First-principles data

Formula  Case  Functional  Remark  Result
Hf in place of one Pd atom in the top plane of the Pd(111) surface  -  rev-vdW-DF2  this method missed its lab check on pure metals  Hf-for-Pd substitution energy vs. solid hafnium and palladium -3.59 eV; ΔE_seg (this site minus the equivalent site at 4.5 Å depth) 0.62 eV
As-substituted Nb(110) (one host atom replaced in the top layer)  -  BEEF-vdW on rescaled rev-vdW-DF2 geometries  the same calculation in rev-vdW-DF2 missed its lab check on pure metals  E_form(As_Nb) with respect to AsH₃(g) − 3/2 H₂(g) and solid Nb -2.57 eV; ΔE_seg (this site minus the equivalent site at 4.6 Å depth) -0.90 eV
Al in place of one Si atom 5.4 Å below the Si-terminated C49-TiSi2(021) surface  axes a < c < b  RPBE on rescaled rev-vdW-DF2 geometries  the same calculation in rev-vdW-DF2 missed its lab check on pure metals; the real surface would probably be partly covered by its own adatoms  Al-for-Si substitution energy vs. solid aluminum and silicon 0.31 eV
S in place of one Rh atom 4.0 Å below the Rh(110) surface  -  RPBE on rescaled rev-vdW-DF2 geometries  the same calculation in rev-vdW-DF2 missed its lab check on pure metals  S-for-Rh substitutional energy with μ(S) = E(H₂S, gas) − E(H₂, gas) and μ(Rh) = E(solid Rh) per atom 1.30 eV; ΔE_seg (this site minus the equivalent site at 5.2 Å depth) -0.03 eV